First-principles data

| compound | space group | method | remark | excess enthalpy over a mechanical mixture of C2/m Os3Pd4 and C2/m Ru3Pd4 [meV/atom] |
|---|---|---|---|---|
| OsRu2Pd4 | C2/m | r2SCAN+SOC | doubtful: it includes the strain energy of another functional's geometry | -7.314 |